First-principles data

Task: estimate the HSE12 result for La3SnN2 [I4/mmm, tetragonal].
Answer: calculated band gap 0.00 eV

Task: estimate the DFT (LDA) result for ordered Zn0.5Cd0.5Te [P-4m2, tetragonal] (uniaxial strain ∥ [110]: +3%).
Answer: calculated band gap 0.52 eV

Q: What does DFT-HSE06 give for K2ZnGeSe4 [P4/nbm, tetragonal]?
A: The calculated band gap is 2.37 eV.

Task: estimate the PBEsol+D3(BJ) result for Au3Cu2 [P-3m1, trigonal] (uniaxial strain ∥ [11-20]: +3.6%).
Answer: calculated band gap 0.00 eV

As measured, CaSnO3 (orthorhombic perovskite) has a band gap of 4.4 eV.
Task: estimate the mBJ result for CaSnO3 [P4/mbm, tetragonal].
Answer: calculated band gap 3.89 eV

Q: What does ωB97X give for SrMnSeO6 [P312, trigonal]?
A: The calculated band gap is 8.40 eV.

Task: estimate the DFT-HSE06 result for ordered Hg0.4Zn0.6S [R3m, rhombohedral] (uniaxial strain ∥ [1-100]: -1%).
Answer: calculated band gap 1.59 eV

Task: estimate the r²SCAN+rVV10 result for YScIn2N4 [R3m, rhombohedral].
Answer: calculated band gap 1.47 eV

Q: What does DFT-PBEsol give for La4PdPt3Si4 [P1, triclinic] (C2 ordered phase)?
A: The calculated band gap is 0.00 eV.

Q: What does PBEsol+SOC give for Fe6AlGaSi4 [P6/mmm, hexagonal]?
A: The calculated band gap is 0.00 eV.

Task: estimate the DFT-HSE06 result for Ni6Cu2Sn4BiSb [P1, triclinic] (in the Ni6Au2Sn4BiSb lattice).
Answer: calculated band gap 0.00 eV

Task: estimate the DFT-PBEsol result for Sr2PtAuGa12 [I4/mmm] (+3% biaxial strain in the (100) plane).
Answer: calculated band gap 0.00 eV

Q: What does DFT-HSE06 give for AuAg2Te2 [C2/m, monoclinic] ((010) biaxial strain, ε = +1.2%)?
A: The calculated band gap is 0.00 eV.

Task: estimate the DFT-r2SCAN result for Cr2MoSe4Te2 [P3m1, trigonal] (at 3 gigapascals) (remark: not the ground state; doubtful).
Answer: calculated band gap 0.00 eV

Task: estimate the DFT-HSE06 result for Co2Cu3Pt3 [Pm, monoclinic].
Answer: calculated band gap 0.00 eV

Task: estimate the DFT-PBEsol result for Hf4CuAl [P4/mmm, tetragonal].
Answer: calculated band gap 0.00 eV

Q: What does r²SCAN+rVV10 give for PdO2F5 [P1, triclinic] (at 1 gigapascals)?
A: The calculated band gap is 0.00 eV.

Q: What does DFT-PBEsol give for TaRh2 [Immm, orthorhombic]?
A: The calculated band gap is 0.00 eV.

Q: What does AM05 give for Hf6ZrTiN2 [P4/mmm, tetragonal]?
A: The calculated band gap is 0.00 eV.

Q: What does DFT-HSE06 give for Mn2MoN [R3m, rhombohedral]?
A: The calculated band gap is 0.00 eV.

Q: What does EV93 give for VNbO4 [Cmm2, orthorhombic] (parallel spins)?
A: The calculated band gap is 0.00 eV.

Q: What does DFT-HSE06 give for In3AsSb2 [P-3m1]?
A: The calculated band gap is 0.00 eV.

Q: What does HSE06+D3 give for HfSn2Se6 [R-3, rhombohedral]?
A: The calculated band gap is 1.03 eV.

Task: estimate the MS-B86bl result for MoZn5 [P-62m, hexagonal].
Answer: calculated band gap 0.00 eV

Q: What does evGW0@r²SCAN give for BaCaSnO4 [Cmc21, orthorhombic] (in the BaSrSnO4 lattice)?
A: The calculated band gap is 4.48 eV.

Q: What does optB88-vdW give for Ta5Nb4 [Fmmm, orthorhombic] (under uniaxial strain of -2.25% in the [010] direction, other dimensions fixed)?
A: The calculated band gap is 0.00 eV.

Task: estimate the DFT-HSE06 result for L12 Ni3Fe [Pm-3m] (+4.5% biaxial strain in the (111) plane).
Answer: calculated band gap 0.00 eV

Task: estimate the DFT-r2SCAN result for Os2PO5 [I41/amd, tetragonal] (uniaxial strain ∥ [001]: -3%).
Answer: calculated band gap 0.00 eV

Task: estimate the DFT-HSE06 result for La2YLuO6 [Pm, monoclinic].
Answer: calculated band gap 5.50 eV

Q: What does DFT-HSE06 give for SrRh2SiGe [P4/nmm, tetragonal]?
A: The calculated band gap is 0.00 eV.

Task: estimate the DFT-HSE06 result for MgZnMo2As4 [P-3m1, trigonal].
Answer: calculated band gap 0.00 eV

Q: What does HSEsol give for Ga4B4As6BiSb [Pm, monoclinic]?
A: The calculated band gap is 0.67 eV.